rhombohedral C3 Ge2 Si4 Sn1 (R3m), under 6 GPa | GFN1-xTB (tight binding) | D(E) averaged from about 0.2 eV below to about 0.2 eV above EF: 0.128 states/eV per atom
WMoN2 (P-3m1), +1.2% biaxial strain in the (0001) plane | PBE+rVV10L | D(E) averaged from about 0.2 eV below to about 0.2 eV above EF: 0.452 states/eV per atom | average Fermi velocity: 7.100 10⁵ m/s | strain energy: 5.922 meV per atom | mean in-plane stress σ∥ (positive = tensile): 7.622 GPa
Ga2NP (P-3m1), at 1.5 GPa | rev-vdW-DF2 | D(E) averaged from about 0.2 eV below to about 0.2 eV above EF: 0.253 states/eV per atom
BiMnO3 (R3c) | vdW-DF-C09 | D(E) averaged from about 0.2 eV below to about 0.2 eV above EF: 0.139 states/eV per atom | spin polarization ratio near the Fermi energy: 93.33 % | max. atomic spin moment ms: 3.626 μB [expt.: BiMnO3 (monoclinic perovskite, C2): ordered moment 3.2 μB (for Mn, 20 K, neutron powder diffraction)]
orthorhombic Au1 I1 Te2 (Pmma), biaxially strained by -3% in the (001) plane, cell otherwise fixed | PBEsol (remark: doubtful) | D(E) averaged from about 0.2 eV below to about 0.2 eV above EF: 0.122 states/eV per atom
tetragonal ZnO (zinc(II) oxide) (P4_2/mmc) | PW91 (remark: doubtful) | D(E) averaged from about 0.2 eV below to about 0.2 eV above EF: 0.039 states/eV per atom
Ag3Cu2NiSn2 (Pmm2), -1.5% biaxial strain in the (010) plane | LDA | D(E) averaged from about 0.2 eV below to about 0.2 eV above EF: 0.346 states/eV per atom | mean in-plane stress σ∥ (positive = tensile): -2.382 GPa
monoclinic Bi2 Ni3 Sn2 (C2/m), +1.5% (001) biaxial strain | r2SCAN | D(E) averaged from about 0.2 eV below to about 0.2 eV above EF: 0.440 states/eV per atom | strain energy: 3.435 meV per atom | mean in-plane stress σ∥ (positive = tensile): 1.974 GPa